Computed values

Q: What does HSE06 give for the (010) CsAg3Se2 surface in C2/m (top layer CsAg3Se2, then CsAg3Se2, from the bulk band edges)?
A: The conduction band minimum below the vacuum level is 3.67 eV.